Calculated properties

* Cs2AsF5 [I4mm]: r2SCAN magnetic moment per atom 0.00 μB per atom